Calculated properties

Task: estimate the LAK ΔSCF on r²SCAN geometries result for an In atom (neighbours O at 2.09, 2.14, 2.14, 2.19 and 2.28 Å; nearest metal In at 3.03 Å; 3.03 Å from the defect) at interstitial H (charge +1; as a hydroxyl; nearest metals In at 2.6 Å, In at 2.7 Å, In at 2.7 Å, In at 3.0 Å and Ga at 3.0 Å) in amorphous indium-gallium oxide (1:1 In:Ga) (remark: not checked against measurements; a learned potential made the glass; includes a lasting rearrangement of the glass; without the cell's charged background, about 0.2 eV higher per unit of positive charge).
Answer: core-electron binding energy shift ΔCEBE of In 3d from the In mean in the defect-free film 0.74 eV

Task: estimate the LAK ΔSCF on r²SCAN geometries result for an In atom (with a share of the trapped electrons; neighbours O at 2.14, 2.23 and 2.27 Å; nearest metal In at 2.88 Å; 3.55 Å from the defect) at interstitial H (charge -1; as a hydroxyl; nearest metals Zn at 2.2 Å, In at 2.4 Å, In at 2.6 Å, Ga at 2.7 Å and Zn at 3.2 Å) in amorphous multicomponent oxide with In, Ga and Zn cations in a mole ratio of 4:1:1 (remark: not checked against measurements; a learned potential made the glass; the structure isn't a minimum in HSE06; metals trap two of the electrons, and in HSE06 such forms are almost never as stable as charge +1; includes a lasting rearrangement of the glass; without the cell's charged background, about 0.2 eV higher per unit of positive charge).
Answer: core-electron binding energy shift ΔCEBE of In 3d from the In mean in the defect-free film -0.18 eV

Q: What does r²SCAN ΔSCF give for an In atom (neighbours O at 2.05, 2.10, 2.13, 2.13 and 2.25 Å; nearest metal Ga at 2.86 Å; 2.65 Å from the defect) at interstitial H (charge +1; as a hydroxyl; nearest metals In at 2.5 Å, In at 2.6 Å, In at 2.7 Å, Zn at 2.9 Å and Ga at 3.2 Å) in amorphous InGaZnO4 of low density (4.75 g/cm³) (remark: not checked against measurements; a learned potential made the glass; without the cell's charged background, about 0.2 eV higher per unit of positive charge)?
A: The core-electron binding energy shift ΔCEBE of In 3d from the In mean in the defect-free film is 0.71 eV.

Task: estimate the HSE06 ΔSCF on r²SCAN geometries result for an In atom (with a share of the trapped electrons; neighbours O at 2.20, 2.21 and 2.23 Å; H at 2.44 Å; nearest metal In at 2.96 Å; 1.91 Å from the defect) at an O vacancy holding one H (charge -1; as H on metal; the missing O was bonded to 4 In; nearest metals In at 1.9 Å, In at 2.2 Å, In at 2.3 Å, In at 2.7 Å and Zn at 2.9 Å) in amorphous In-Zn oxide (In:Zn = 1:2) (remark: not checked against measurements; a learned potential made the glass; it may ionize in a larger cell; metals trap two of the electrons, and in HSE06 such forms are almost never as stable as charge +1; without the cell's charged background, about 0.2 eV higher per unit of positive charge).
Answer: core-electron binding energy shift ΔCEBE of In 3d from the In mean in the defect-free film -0.41 eV